Calculated properties

Calculations on TlMgPuO6 in No. 102 with HSE06 hybrid DFT yield a computed band gap of 2.3 eV.